Relaxed structures from a DFT study of Ti substituting for Al at the coincidence interface of RuAl(110) with Si-terminated 3C-SiC(111)

They can include metastable forms and reference structures, such as a clean host or a free molecule. Learned potentials proposed many of the starting structures, and made any amorphous part.

A periodic cell (Al77C80Ru78Si80Ti), relaxed in r2SCAN with the first 66 atoms held:
316
Lattice="-8.9482 8.4365 0 -5.9655 -12.6547 0 -0.5415 -0.1772 22.9711" pbc="T T T"
Si -8.289 -10.577 20.204
Si -5.266 -9.76 20.234
Si -10.53 -8.459 20.198
Si -4.512 -6.818 20.2
Si -12.781 -6.377 20.186
Si -9.772 -5.571 20.23
Si -6.78 -4.674 20.187
Si -14.988 -4.277 20.176
Si -3.815 -3.89 20.176
Si -11.979 -3.455 20.225
Si -9.026 -2.583 20.207
Si -6.049 -1.75 20.206
Si -3.044 -0.958 20.249
Si -11.249 -0.465 20.199
Si -8.294 0.38 20.213
Si -5.274 1.254 20.211
Si -10.504 2.497 20.154
Si -7.533 3.328 20.23
Si -9.776 5.386 20.202
Si -7.515 -7.658 20.253
C -7.003 -9.369 20.807
C -9.242 -7.257 20.842
C -3.278 -5.556 20.793
C -11.516 -5.171 20.834
C -8.513 -4.281 20.769
C -5.529 -3.414 20.829
C -2.553 -2.675 20.818
C -10.742 -2.168 20.755
C -12.961 -0.067 20.777
C -10.011 0.809 20.804
C -7.011 1.589 20.839
C -9.258 3.713 20.79
C -6.299 4.602 20.774
C -8.579 6.693 20.828
C -6.235 -6.356 20.936
C -13.73 -3.068 20.883
C -7.768 -1.312 20.882
C -4.812 -0.457 20.858
C -1.851 0.372 20.894
C -4.04 2.533 20.858
Ru -6.372 -0.106 22.499
Ru -6.388 -4.475 22.636
Ru -15.377 -4.432 22.608
Ru -3.488 -0.151 22.619
Ru -9.481 -8.559 22.699
Ru -6.478 -8.618 22.744
Ru -3.326 -4.41 22.695
Ru -9.369 -4.341 22.678
Ru -9.439 -0.077 22.74
Al -11.008 1.851 22.734
Al -10.937 -6.439 22.801
Ru -12.351 -4.352 22.76
Al -4.968 -2.362 22.795
Al -2.024 -2.256 22.817
Al -10.909 -2.214 22.808
Al -7.884 -2.237 22.832
Al -7.847 1.945 22.787
Ru -6.439 4.141 22.818
Al -7.944 6.161 22.79
Al -7.885 -10.7 22.891
Al -7.975 -6.51 22.857
Al -4.991 -6.472 22.894
Al -13.923 -2.303 22.874
Ru -12.575 -0.149 22.872
Al -4.851 2.02 22.853
Ru -9.382 3.953 22.886
Al -7.367 -4.18 1.829
Al -4.388 -4.202 1.836
Ru -5.879 -2.082 1.835
Al -4.42 0.023 1.85
Ru -8.901 2.184 1.821
Ru -8.884 6.324 1.834
Ru -5.903 -10.543 1.91
Al -10.32 -8.408 1.907
Al -7.412 -8.407 1.864
Ru -11.858 -6.301 1.894
Ru -8.893 -6.267 1.885
Ru -5.916 -6.3 1.931
Al -13.358 -4.2 1.901
Al -10.402 -4.167 1.91
Ru -11.871 -2.055 1.888
Ru -8.868 -2.083 1.858
Ru -2.935 -2.061 1.859
Al -10.33 0.023 1.905
Al -7.374 0.031 1.859
Al -1.396 0.003 1.889
Ru -11.865 2.108 1.905
Ru -5.877 2.13 1.853
Ru -2.894 2.1 1.905
Al -4.476 -8.417 1.985
Al -10.452 4.257 1.954
Al -7.35 4.25 1.99
Al -7.366 -10.537 4.034
Ru -8.86 -8.421 3.987
Ru -5.92 -8.419 4.024
Al -10.355 -6.299 3.991
Al -7.395 -6.295 4.014
Al -4.405 -6.307 4.039
Ru -14.842 -4.207 3.998
Ru -11.876 -4.193 3.999
Ru -8.87 -4.178 3.965
Ru -5.886 -4.183 3.96
Ru -2.943 -4.193 4.004
Al -13.356 -2.079 4.035
Al -10.379 -2.073 3.994
Al -7.382 -2.073 3.982
Al -4.394 -2.076 4.003
Al -1.439 -2.088 3.982
Ru -11.86 0.036 4.017
Ru -8.874 0.042 3.976
Ru -5.896 0.026 3.958
Ru -2.91 0.019 3.985
Al -10.368 2.141 4.016
Al -7.41 2.142 3.976
Al -4.405 2.13 4.003
Ru -8.899 4.245 4.005
Ru -5.88 4.241 4
Al -7.405 6.344 3.988
Al -10.36 -8.416 6.072
Al -7.378 -8.421 6.114
Al -4.41 -8.405 6.12
Ru -11.864 -6.291 6.079
Ru -8.866 -6.298 6.104
Ru -5.899 -6.303 6.146
Al -13.371 -4.192 6.108
Al -10.36 -4.184 6.051
Al -7.387 -4.183 6.052
Al -4.402 -4.192 6.112
Ru -11.861 -2.07 6.149
Ru -8.895 -2.069 6.089
Ru -5.886 -2.089 6.094
Al -10.372 0.044 6.106
Al -7.389 0.031 6.075
Al -4.398 0.017 6.068
Al -1.423 0.023 6.11
Ru -5.921 2.136 6.083
Ru -2.901 2.112 6.105
Ru -8.887 2.157 6.145
Al -10.39 4.241 6.117
Al -7.399 4.259 6.077
Ru -8.911 6.348 6.12
Ru -5.886 -10.527 6.171
Ru -2.894 -2.088 6.157
Ru -11.86 2.151 6.156
Ru -8.891 -4.191 8.137
Al -7.405 -2.078 8.121
Al -4.424 2.116 8.101
Al -7.408 -10.526 8.245
Ru -8.881 -8.422 8.166
Al -10.36 -6.304 8.15
Ru -14.862 -4.206 8.25
Ru -11.829 -4.162 8.173
Ru -5.931 -4.235 8.191
Al -4.396 -2.129 8.233
Al -10.363 -2.023 8.243
Ru -5.864 0.003 8.153
Ru -2.924 -0.027 8.242
Ru -8.872 0.065 8.201
Al -7.361 2.133 8.245
Ru -8.87 4.248 8.235
Ru -5.913 4.246 8.157
Ti -7.382 6.389 8.229
Ru -5.896 -8.377 8.258
Al -7.415 -6.323 8.273
Al -4.417 -6.291 8.297
Ru -2.899 -4.186 8.279
Al -13.323 -2.055 8.285
Al -1.413 -2.092 8.35
Ru -11.874 0.093 8.251
Al -10.369 2.147 8.324
Al -10.396 -8.404 10.11
Al -7.443 -8.498 10.196
Al -7.507 -4.208 10.178
Al -4.516 -4.201 10.161
Al -13.245 -4.106 10.195
Al -10.294 -4.068 10.203
Al -10.385 0.08 10.239
Al -7.276 0.063 10.19
Al -10.256 4.214 10.234
Al -7.347 4.268 10.212
Al -4.423 -8.433 10.289
Ru -5.986 -2.107 10.253
Ru -8.809 -2.04 10.304
Al -4.441 -0.133 10.279
Al -1.496 0.051 10.27
Ru -5.714 2.099 10.326
Ru -3.008 2.103 10.341
Ru -5.884 -10.538 10.367
Ru -11.804 -6.288 10.361
Ru -9.045 -6.291 10.368
Ru -11.806 -2.05 10.454
Ru -8.771 2.088 10.537
Ru -11.966 2.22 10.648
Ru -6.078 -6.294 10.825
Ru -8.82 6.555 10.784
Ru -2.894 -2.3 10.858
Si -10.402 2.401 12.533
Si -8.299 -10.542 12.602
Si -5.365 -9.774 12.587
Si -4.509 -6.832 12.61
Si -12.746 -6.391 12.562
Si -9.75 -5.514 12.577
Si -15.011 -4.2 12.627
Si -12.002 -3.301 12.618
Si -9.045 -2.543 12.629
Si -6.075 -1.66 12.576
Si -11.321 -0.587 12.638
Si -5.359 1.322 12.624
Si -7.62 3.242 12.616
Si -10.573 -8.502 12.672
Si -7.593 -7.583 12.653
Si -6.79 -4.632 12.677
Si -3.856 -3.785 12.652
Si -3.125 -0.779 12.707
Si -8.339 0.476 12.655
Si -9.816 5.429 12.669
C -3.282 -5.512 13.135
C -6.287 -6.355 13.204
C -11.515 -5.069 13.192
C -2.592 -2.524 13.218
C -8.532 6.713 13.18
C -7.074 -9.28 13.286
C -9.32 -7.214 13.289
C -8.527 -4.245 13.286
C -5.559 -3.374 13.29
C -13.755 -2.994 13.309
C -7.797 -1.254 13.271
C -4.847 -0.391 13.29
C -13.044 -0.08 13.276
C -1.825 0.419 13.291
C -10.082 0.738 13.311
C -4.066 2.505 13.344
C -9.324 3.756 13.301
C -6.353 4.568 13.253
C -10.735 -2.176 13.407
C -7.065 1.645 13.385
Si -3.301 -5.542 15.106
Si -11.521 -5.097 15.122
Si -8.543 6.702 15.136
Si -7.062 -9.301 15.173
Si -9.295 -7.213 15.181
Si -6.289 -6.373 15.154
Si -8.536 -4.25 15.169
Si -5.563 -3.396 15.168
Si -13.763 -2.991 15.177
Si -2.6 -2.551 15.163
Si -10.764 -2.16 15.232
Si -7.8 -1.281 15.168
Si -4.831 -0.421 15.176
Si -13.026 -0.061 15.162
Si -1.831 0.405 15.18
Si -10.047 0.774 15.179
Si -7.055 1.653 15.219
Si -4.064 2.503 15.209
Si -9.305 3.75 15.17
Si -6.322 4.587 15.152
C -5.039 -5.11 15.736
C -6.55 -10.998 15.799
C -8.78 -8.89 15.831
C -5.801 -8.057 15.794
C -11.038 -6.79 15.769
C -8.024 -5.953 15.777
C -13.266 -4.697 15.762
C -10.27 -3.865 15.818
C -7.288 -2.986 15.794
C -4.316 -2.129 15.784
C -12.514 -1.741 15.815
C -1.332 -1.31 15.763
C -9.52 -0.893 15.832
C -6.549 -0.037 15.834
C -3.559 0.804 15.823
C -11.782 1.216 15.769
C -8.806 2.06 15.802
C -5.804 2.917 15.821
C -11.046 4.182 15.751
C -8.054 5.014 15.774
Si -6.546 -11 17.686
Si -8.778 -8.888 17.712
Si -5.792 -8.066 17.698
Si -11.031 -6.795 17.672
Si -8.025 -5.96 17.687
Si -5.043 -5.118 17.652
Si -13.26 -4.693 17.666
Si -10.271 -3.857 17.705
Si -7.287 -2.993 17.682
Si -4.312 -2.15 17.684
Si -12.505 -1.739 17.697
Si -1.331 -1.322 17.681
Si -9.521 -0.887 17.697
Si -6.545 -0.035 17.71
Si -3.56 0.803 17.706
Si -11.77 1.209 17.665
Si -8.786 2.056 17.684
Si -5.798 2.922 17.695
Si -11.035 4.169 17.66
Si -8.045 5.004 17.677
C -8.277 -10.594 18.324
C -5.286 -9.768 18.322
C -10.516 -8.472 18.303
C -7.511 -7.633 18.341
C -4.55 -6.798 18.301
C -12.775 -6.38 18.292
C -9.768 -5.553 18.319
C -6.771 -4.696 18.287
C -15.005 -4.266 18.291
C -3.816 -3.848 18.276
C -12.016 -3.444 18.313
C -9.009 -2.584 18.315
C -6.038 -1.732 18.321
C -3.064 -0.899 18.336
C -11.255 -0.472 18.292
C -8.277 0.37 18.324
C -5.286 1.231 18.327
C -10.525 2.475 18.272
C -7.534 3.309 18.312
C -9.78 5.421 18.289

A periodic cell (Al77C80Ru78Si80Ti), relaxed in r2SCAN with the first 66 atoms held:
316
Lattice="-8.9482 8.4365 0 -5.9655 -12.6547 0 -0.5415 -0.1772 22.9711" pbc="T T T"
Si -8.289 -10.577 20.204
Si -5.266 -9.76 20.234
Si -10.53 -8.459 20.198
Si -4.512 -6.818 20.2
Si -12.781 -6.377 20.186
Si -9.772 -5.571 20.23
Si -6.78 -4.674 20.187
Si -14.988 -4.277 20.176
Si -3.815 -3.89 20.176
Si -11.979 -3.455 20.225
Si -9.026 -2.583 20.207
Si -6.049 -1.75 20.206
Si -3.044 -0.958 20.249
Si -11.249 -0.465 20.199
Si -8.294 0.38 20.213
Si -5.274 1.254 20.211
Si -10.504 2.497 20.154
Si -7.533 3.328 20.23
Si -9.776 5.386 20.202
Si -7.515 -7.658 20.253
C -7.003 -9.369 20.807
C -9.242 -7.257 20.842
C -3.278 -5.556 20.793
C -11.516 -5.171 20.834
C -8.513 -4.281 20.769
C -5.529 -3.414 20.829
C -2.553 -2.675 20.818
C -10.742 -2.168 20.755
C -12.961 -0.067 20.777
C -10.011 0.809 20.804
C -7.011 1.589 20.839
C -9.258 3.713 20.79
C -6.299 4.602 20.774
C -8.579 6.693 20.828
C -6.235 -6.356 20.936
C -13.73 -3.068 20.883
C -7.768 -1.312 20.882
C -4.812 -0.457 20.858
C -1.851 0.372 20.894
C -4.04 2.533 20.858
Ru -6.372 -0.106 22.499
Ru -6.388 -4.475 22.636
Ru -15.377 -4.432 22.608
Ru -3.488 -0.151 22.619
Ru -9.481 -8.559 22.699
Ru -6.478 -8.618 22.744
Ru -3.326 -4.41 22.695
Ru -9.369 -4.341 22.678
Ru -9.439 -0.077 22.74
Al -11.008 1.851 22.734
Al -10.937 -6.439 22.801
Ru -12.351 -4.352 22.76
Al -4.968 -2.362 22.795
Al -2.024 -2.256 22.817
Al -10.909 -2.214 22.808
Al -7.884 -2.237 22.832
Al -7.847 1.945 22.787
Ru -6.439 4.141 22.818
Al -7.944 6.161 22.79
Al -7.885 -10.7 22.891
Al -7.975 -6.51 22.857
Al -4.991 -6.472 22.894
Al -13.923 -2.303 22.874
Ru -12.575 -0.149 22.872
Al -4.851 2.02 22.853
Ru -9.382 3.953 22.886
Al -7.368 -4.181 1.832
Al -4.388 -4.201 1.836
Ru -5.875 -2.081 1.831
Al -4.418 0.024 1.849
Ru -8.898 2.186 1.82
Ru -8.883 6.326 1.836
Ru -5.905 -10.543 1.907
Al -10.319 -8.406 1.905
Al -7.412 -8.406 1.864
Ru -11.858 -6.299 1.897
Ru -8.896 -6.266 1.889
Ru -5.916 -6.3 1.931
Al -13.356 -4.199 1.902
Al -10.402 -4.166 1.913
Ru -11.871 -2.054 1.886
Ru -8.867 -2.083 1.855
Ru -2.931 -2.06 1.862
Al -10.329 0.024 1.907
Al -7.374 0.032 1.859
Al -1.395 0.004 1.888
Ru -11.865 2.109 1.904
Ru -5.877 2.131 1.854
Ru -2.893 2.101 1.905
Al -4.475 -8.415 1.986
Al -10.451 4.259 1.954
Al -7.349 4.253 1.988
Al -7.366 -10.535 4.033
Ru -8.862 -8.418 3.988
Ru -5.92 -8.417 4.024
Al -10.369 -6.299 4.01
Al -7.395 -6.293 4.016
Al -4.404 -6.307 4.039
Ru -14.842 -4.206 3.996
Ru -11.874 -4.192 4.005
Ru -8.874 -4.179 3.974
Ru -5.883 -4.185 3.96
Ru -2.94 -4.191 4.004
Al -13.368 -2.08 4.018
Al -10.378 -2.072 3.98
Al -7.365 -2.074 3.96
Al -4.393 -2.075 4
Al -1.423 -2.087 4
Ru -11.859 0.035 4.021
Ru -8.873 0.041 3.978
Ru -5.891 0.029 3.955
Ru -2.905 0.019 3.985
Al -10.366 2.142 4.01
Al -7.409 2.142 3.979
Al -4.401 2.13 4.004
Ru -8.898 4.245 4.002
Ru -5.877 4.241 3.997
Al -7.403 6.344 3.997
Al -10.364 -8.407 6.076
Al -7.377 -8.416 6.112
Al -4.412 -8.395 6.119
Ru -11.883 -6.286 6.104
Ru -8.864 -6.291 6.106
Ru -5.899 -6.3 6.146
Al -13.372 -4.184 6.113
Al -10.367 -4.175 6.07
Al -7.381 -4.183 6.052
Al -4.401 -4.191 6.112
Ru -11.873 -2.062 6.12
Ru -8.875 -2.066 6.059
Ru -5.883 -2.087 6.092
Al -10.371 0.042 6.105
Al -7.381 0.038 6.07
Al -4.394 0.019 6.065
Al -1.412 0.02 6.113
Ru -5.915 2.138 6.081
Ru -2.9 2.116 6.106
Ru -8.891 2.152 6.143
Al -10.381 4.247 6.12
Al -7.398 4.247 6.071
Ru -8.885 6.347 6.146
Ru -5.884 -10.519 6.168
Ru -2.891 -2.087 6.151
Ru -11.855 2.153 6.155
Al -10.352 -6.309 8.149
Al -7.405 -2.072 8.115
Ru -5.861 0.011 8.146
Al -4.431 2.135 8.101
Al -7.395 -10.541 8.245
Ru -8.872 -8.425 8.166
Ru -14.849 -4.221 8.248
Ru -11.844 -4.197 8.187
Ru -8.875 -4.203 8.152
Ru -5.933 -4.227 8.19
Al -4.387 -2.121 8.227
Ti -10.351 -2.036 8.217
Ru -2.924 -0.019 8.24
Ru -8.864 0.079 8.202
Al -7.352 2.156 8.238
Ru -8.863 4.268 8.238
Ru -5.923 4.273 8.157
Ru -5.888 -8.382 8.258
Al -7.402 -6.334 8.276
Al -4.426 -6.277 8.297
Ru -2.901 -4.183 8.276
Al -13.316 -2.065 8.279
Al -1.415 -2.088 8.342
Ru -11.877 0.108 8.254
Al -10.36 2.166 8.325
Al -7.404 6.374 8.289
Al -10.395 -8.401 10.103
Al -7.437 -8.5 10.197
Al -7.493 -4.211 10.189
Al -4.52 -4.191 10.159
Al -13.252 -4.115 10.198
Al -10.298 -4.062 10.218
Ru -5.988 -2.099 10.241
Al -10.384 0.08 10.244
Al -7.26 0.081 10.184
Al -10.254 4.218 10.23
Al -7.346 4.273 10.209
Al -4.426 -8.423 10.292
Ru -8.777 -2.029 10.341
Al -4.438 -0.128 10.274
Al -1.482 0.052 10.26
Ru -5.711 2.108 10.328
Ru -3.002 2.104 10.337
Ru -5.877 -10.537 10.368
Ru -11.804 -6.291 10.35
Ru -9.048 -6.285 10.367
Ru -11.823 -2.04 10.466
Ru -8.768 2.087 10.532
Ru -11.969 2.233 10.652
Ru -6.079 -6.299 10.827
Ru -8.818 6.539 10.781
Ru -2.896 -2.294 10.851
Si -10.405 2.4 12.532
Si -8.3 -10.544 12.601
Si -5.365 -9.776 12.589
Si -4.509 -6.834 12.614
Si -12.739 -6.391 12.556
Si -9.755 -5.519 12.581
Si -15.012 -4.202 12.627
Si -12.001 -3.307 12.623
Si -9.061 -2.555 12.648
Si -6.077 -1.667 12.567
Si -11.322 -0.593 12.641
Si -5.36 1.32 12.623
Si -7.619 3.24 12.611
Si -10.573 -8.51 12.668
Si -7.592 -7.587 12.655
Si -6.792 -4.635 12.681
Si -3.856 -3.787 12.65
Si -3.127 -0.781 12.704
Si -8.342 0.474 12.651
Si -9.814 5.428 12.668
C -3.282 -5.513 13.135
C -6.288 -6.357 13.206
C -11.515 -5.072 13.201
C -2.591 -2.526 13.214
C -6.352 4.567 13.248
C -8.528 6.712 13.175
C -7.074 -9.283 13.288
C -9.32 -7.219 13.286
C -8.53 -4.252 13.293
C -5.559 -3.377 13.29
C -13.756 -2.996 13.31
C -7.802 -1.26 13.262
C -4.85 -0.396 13.286
C -13.045 -0.081 13.279
C -1.826 0.417 13.289
C -10.084 0.736 13.308
C -4.067 2.501 13.345
C -9.323 3.754 13.299
C -10.742 -2.18 13.419
C -7.067 1.642 13.382
Si -3.302 -5.544 15.106
Si -11.522 -5.098 15.126
Si -6.322 4.585 15.149
Si -8.542 6.7 15.134
Si -7.063 -9.303 15.173
Si -9.296 -7.216 15.18
Si -6.29 -6.375 15.156
Si -8.538 -4.254 15.175
Si -5.563 -3.398 15.167
Si -13.765 -2.993 15.179
Si -2.6 -2.553 15.161
Si -10.767 -2.162 15.24
Si -7.802 -1.284 15.165
Si -4.832 -0.424 15.173
Si -13.027 -0.063 15.164
Si -1.832 0.403 15.178
Si -10.048 0.772 15.178
Si -7.057 1.651 15.217
Si -4.065 2.501 15.209
Si -9.305 3.748 15.168
C -5.039 -5.111 15.736
C -11.046 4.181 15.749
C -6.551 -11 15.8
C -8.781 -8.892 15.83
C -5.802 -8.059 15.795
C -11.038 -6.792 15.769
C -8.025 -5.957 15.779
C -13.268 -4.699 15.764
C -10.271 -3.867 15.823
C -7.289 -2.988 15.793
C -4.316 -2.131 15.783
C -12.517 -1.742 15.818
C -1.331 -1.312 15.761
C -9.521 -0.894 15.832
C -6.551 -0.04 15.83
C -3.561 0.801 15.822
C -11.783 1.215 15.769
C -8.807 2.058 15.801
C -5.805 2.915 15.819
C -8.054 5.013 15.772
Si -6.547 -11.001 17.686
Si -8.779 -8.889 17.712
Si -5.793 -8.067 17.699
Si -11.031 -6.796 17.672
Si -8.026 -5.961 17.688
Si -5.044 -5.119 17.652
Si -13.261 -4.694 17.667
Si -10.271 -3.858 17.707
Si -7.288 -2.993 17.682
Si -4.312 -2.151 17.683
Si -12.507 -1.74 17.699
Si -1.331 -1.323 17.68
Si -9.521 -0.888 17.698
Si -6.546 -0.036 17.708
Si -3.561 0.801 17.706
Si -11.77 1.209 17.666
Si -8.786 2.055 17.683
Si -5.799 2.921 17.694
Si -11.035 4.168 17.659
Si -8.045 5.003 17.675
C -8.278 -10.596 18.324
C -5.287 -9.769 18.323
C -10.517 -8.474 18.303
C -7.511 -7.635 18.341
C -4.55 -6.799 18.301
C -12.775 -6.381 18.292
C -9.768 -5.554 18.32
C -6.771 -4.697 18.287
C -15.006 -4.267 18.291
C -3.816 -3.849 18.276
C -12.017 -3.445 18.314
C -9.009 -2.584 18.315
C -6.038 -1.733 18.32
C -3.064 -0.9 18.336
C -11.256 -0.473 18.292
C -8.277 0.369 18.324
C -5.287 1.229 18.326
C -10.525 2.474 18.271
C -7.534 3.309 18.312
C -9.78 5.421 18.288
